* Ge1 N2 O1 Si1 in Pmm2, No. 25, P_N (next to 1 Ge and 2 Si), 1 of 16 replaced: hybrid DFT (HSE06) lattice constant a 3.013 Å, lattice constant b 9.046 Å, lattice constant c 4.818 Å, mean distance from the doped site to its 3 nearest neighbours 2.192 Å, change in volume per atom 1.495 %
* Zr2TiVN4 (zirconium titanium vanadium nitride) in R3m, No. 160: DFT (r2SCAN) lattice constant a 3.114 Å, lattice constant c 30.16 Å, density 6.635 g/cm³, mean distance to the nearest neighbour 2.176 Å, shortest distance between two atoms 2.122 Å
* rhombohedral perovskite LaAlO3, Mo_Al, 1 of 8 replaced: DFT (r2SCAN) lattice constant a 5.431 Å, lattice constant c 13.20 Å, mean distance from the doped site to its 6 nearest neighbours 2.054 Å, change in volume per atom 3.031 %
* Zr2Si (zirconium silicide) in I4/mcm, No. 140, Sb_Si, 1 of 8 replaced: DFT (r2SCAN) lattice constant a 6.662 Å, lattice constant c 5.355 Å, mean distance from the doped site to its 10 nearest neighbours 2.885 Å, change in volume per atom 2.091 %
* L12 Pt3Sn: DFT (PBEsol) lattice constant a 4.006 Å; vs experiment: a = 3.998 Å (Cu3Au type (L1_2), from Sn-rich two-phase alloys, X-ray diffraction)
* Ag2CrO2 (silver chromium oxide), (10-10) surface slab, slab thickness of about 10 Å: DFT (PBEsol) lattice constant a 2.909 Å, lattice constant b 8.667 Å, mean distance to the nearest neighbour 2.036 Å, height between the outermost atoms 9.235 Å
* Ge7 Si3 in I-4m2, No. 119, In_Ge (site 3 of 4), 1 of 21 replaced: DFT (r2SCAN) lattice constant a 3.965 Å, lattice constant c 28.32 Å, mean distance from the doped site to its 4 nearest neighbours 2.573 Å, change in volume per atom 1.615 %
* intermetallic TiAuGa2 in P4/mmm, No. 123: DFT (r2SCAN) lattice constant a 4.070 Å, lattice constant c 3.839 Å, density 10.04 g/cm³, mean distance to the nearest neighbour 2.797 Å, mean distance from Ga to its 12 nearest neighbours 2.824 Å
* CaSnO3 in R-3, Co substituting for Ca, 1 in 8: DFT (r2SCAN) lattice constant a 5.477 Å, lattice constant c 15.17 Å, mean distance from the doped site to its 6 nearest neighbours 2.260 Å, change in volume per atom -1.796 %
* 1T-TaS2, Zr_Ta, doped with 25% zirconium: r2SCAN+D3(BJ) lattice constant a 3.431 Å, lattice constant c 5.914 Å, mean distance from the doped site to its 6 nearest neighbours 2.538 Å, change in volume per atom 4.042 %
* Cu2 S1 Se2 Sn1 in Cm, No. 8, As_S, 1 of 6 replaced: DFT (PBEsol) lattice constant a 6.782 Å, lattice constant b 11.80 Å, lattice constant c 6.525 Å, mean distance from the doped site to its 2 nearest neighbours 2.320 Å, change in volume per atom 0.443 %
* CrB-type NbB in Cmcm, No. 63, Cl_B, 1 of 14 replaced: DFT (r2SCAN) lattice constant a 3.309 Å, lattice constant b 8.757 Å, lattice constant c 3.229 Å, mean distance from the doped site to its 2 nearest neighbours 2.367 Å, change in volume per atom 2.440 %
* Y3CuO6 (yttrium copper oxide) in P-1, No. 2: DFT (PBEsol) lattice constant a 3.565 Å, lattice constant b 5.365 Å, lattice constant c 6.773 Å
* Zr2PtGe2 (zirconium platinum germanide) in P4/mbm, No. 127: DFT (r2SCAN) lattice constant a 6.567 Å, lattice constant c 4.125 Å
* Ge1 Ni2 O4 in Fd-3m, No. 227, Zr_Ni, 1 of 8 replaced: DFT (r2SCAN) lattice constant a 8.345 Å, mean distance from the doped site to its 6 nearest neighbours 2.116 Å, change in volume per atom 4.554 %
* intermetallic Mg3Pt4Zn in C2/m, No. 12, Pb_Mg (next to 8 Pt and 4 Zn), 1 of 12 replaced: DFT (r2SCAN) lattice constant a 5.846 Å, lattice constant b 5.844 Å, lattice constant c 7.783 Å, mean distance from the doped site to its 12 nearest neighbours 2.852 Å, change in volume per atom 2.054 %
* BaP3 (barium phosphide) in C2/m, No. 12, Sn_P (3-fold site), 1 of 24 replaced: DFT (r2SCAN) lattice constant a 11.86 Å, lattice constant b 7.764 Å, lattice constant c 4.791 Å, mean distance from the doped site to its 3 nearest neighbours 2.549 Å, change in volume per atom 1.950 %
* C11b Cr2Al in I4/mmm, In substituting for Al, 1 in 9: DFT (r2SCAN) lattice constant a 2.941 Å, lattice constant c 8.723 Å, mean distance from the doped site to its 14 nearest neighbours 2.778 Å, change in volume per atom 1.859 %
* Pb2 Se1 Te1 in Pm, No. 6: DFT (r2SCAN) lattice constant a 6.500 Å, lattice constant b 6.366 Å, lattice constant c 10.02 Å
* GaAlBP3 in P3m1, Be substituting for B (site 1 of 2), 1 in 6: DFT (r2SCAN) lattice constant a 3.647 Å, lattice constant c 18.39 Å, mean distance from the doped site to its 4 nearest neighbours 2.284 Å, change in volume per atom 1.128 %
* intermetallic Ca2MgPt4Al3 in P-4m2, No. 115, In_Mg, 1 of 4 replaced: DFT (r2SCAN) lattice constant a 4.248 Å, lattice constant c 10.58 Å, mean distance from the doped site to its 8 nearest neighbours 2.839 Å, change in volume per atom 1.285 %
* intermetallic TiTa2Ru6Al3 in P-3m1, No. 164, W_Ta, doped with 25% tungsten: DFT (r2SCAN) lattice constant a 4.320 Å, lattice constant c 10.57 Å, mean distance from the doped site to its 8 nearest neighbours 2.620 Å, change in volume per atom -0.470 %
* Ag3Cd2BiO6 in C2/m, H substituting for O (site 2 of 2), 1 in 18: DFT (r2SCAN) lattice constant a 5.873 Å, lattice constant b 10.16 Å, lattice constant c 6.647 Å, mean distance from the doped site to its 4 nearest neighbours 2.268 Å, change in volume per atom 0.547 %
* intermetallic MgZrNi2, (010) surface slab, around 10 Å in thickness, indices relative to the ordered structure's axes: DFT (PBEsol) lattice constant a 3.922 Å, lattice constant b 9.432 Å, mean distance to the nearest neighbour 2.494 Å, height between the outermost atoms 8.435 Å
* YSi3 (yttrium silicide) in I4/mmm, No. 139: DFT (r2SCAN) lattice constant a 7.212 Å, lattice constant c 10.87 Å
* V5Al3 in I-4m2: DFT (r2SCAN) lattice constant a 3.712 Å, lattice constant c 16.12 Å, density 5.019 g/cm³, mean distance to the nearest neighbour 2.625 Å, shortest distance between two atoms 2.624 Å
* Bi3InS6 (bismuth indium sulfide) in Cm, No. 8, Sb_Bi (site 3 of 3), 1 of 9 replaced: r2SCAN+rVV10 lattice constant a 6.843 Å, lattice constant b 3.951 Å, lattice constant c 18.68 Å, mean distance from the doped site to its 6 nearest neighbours 2.804 Å, change in volume per atom -0.441 %
* In4AlP3As2 in I-4m2: hybrid DFT (HSE06) lattice constant a 4.163 Å, lattice constant c 29.52 Å, density 4.734 g/cm³, mean distance to the nearest neighbour 2.531 Å, mean distance from In to its 4 nearest neighbours 2.570 Å
* A15 Ti3Pt, Ir_Pt, doped with 12.5% iridium: DFT (r2SCAN) lattice constant a 5.019 Å, mean distance from the doped site to its 12 nearest neighbours 2.788 Å, change in volume per atom -0.183 %
* Ti3Ta2NbRu6 in Fmm2: DFT (r2SCAN) lattice constant a 6.219 Å, lattice constant b 6.220 Å, lattice constant c 18.72 Å
* CaPt3B (calcium platinum boride) in P4mm, No. 99, S_B, 1 of 8 replaced: DFT (r2SCAN) lattice constant a 3.991 Å, lattice constant c 5.015 Å, mean distance from the doped site to its 5 nearest neighbours 2.295 Å, change in volume per atom 1.735 %
* As5 Ga1 In7 Sb3 in Pm, No. 6: DFT (r2SCAN) lattice constant a 6.208 Å, lattice constant b 4.396 Å, lattice constant c 17.66 Å